DFT results

| Crystal | Symmetry | System | Functional | Remark | ²⁹Si Fermi contact term [MHz] | Silicon-29 dipolar hyperfine coupling constant (A∥ − A_iso)/2 [MHz] |
|---|---|---|---|---|---|---|
| diamond cubic Si | Fd-3m | interstitial C, charge +1, spin 1/2, about C2v symmetry, nucleus: Si with 4 Si at 2.34 to 2.36 Å, 6.77 Å from the atom with the most spin, mean of 4 alike | hybrid DFT (HSE06) | the isotropic part lacks core polarization | -3.69 | -0.28 |